Task: estimate the HSE result for Y6In2O (space group Fm-3m, cubic).
Answer: N(E) within ~0.2 eV of E_F 0.721 states/eV per atom

Q: What does r²SCAN give for Hf4PtRh (space group P4/mmm, tetragonal)?
A: The N(E) within ~0.2 eV of E_F is 0.660 states/eV per atom, the ħω_p (directional average) is 4.820 eV, the ħω_p,ab is 5.002 eV, the c-axis Drude plasma frequency is 4.435 eV, the direction-averaged ρλ is 11.24 10⁻¹⁶ Ω m² and the ρ_0λ within the basal plane is 10.62 10⁻¹⁶ Ω m².

Q: What does WC give for Pd2GeSi (space group Fm-3m)?
A: The N(E) within ~0.2 eV of E_F is 0.413 states/eV per atom and the avg. Fermi velocity v_F is 8.269 10⁵ m/s.

Q: What does GGA-PBEsol give for LaRu2B2 (space group Fddd, orthorhombic)?
A: The N(E) within ~0.2 eV of E_F is 0.432 states/eV per atom, the G_Hill is 57.64 GPa, the VRH Young's modulus is 156.4 GPa, the Poisson's ratio ν_H in the Hill approximation is 0.356, the longitudinal sound speed in the polycrystalline material is 5.632 km s⁻¹ and the shear sound speed (polycrystalline) is 2.660 km s⁻¹.